Calculated properties

- Cd2HgTe3 in I-4m2: LDA theoretical largest Eg near the Fermi energy 0.291 eV, theoretical gap between the highest occupied and lowest unoccupied levels 0.291 eV